{"formula": "interstitial O near the interface of Al2O3 on cation-terminated In0.5Ga0.5As(001)", "case": "6.0 Å into the In0.5Ga0.5As from interface 2, the lower cation-terminated (001) face of In0.5Ga0.5As against Al2O3, bonded to 1 As + 1 Ga + 1 In at charge +2, bonded to 2 Ga + 2 In at charge -2, Fermi level at the VBM of In0.5Ga0.5As, against O2 molecules", "xc": "HSE06", "remark": "one site in one model; not checked against measurements", "E_f (q = 0) [eV]": -1.09}
{"formula": "extra O atom at an interstitial site near the amorphous HfO2/amorphous InGa3Zn2O8 interface", "case": "0.3 Å into the amorphous InGa3Zn2O8 from interface 1, bonded to 1 O + 2 Zn at charge +1, bonded to 2 Hf + 2 Zn at charge -2, Fermi level at the VBM of amorphous InGa3Zn2O8, against O2 molecules", "xc": "HISS", "remark": "one site in one model; not converged with the cell's size; not checked against measurements", "E_f (q = +1) [eV]": -1.48}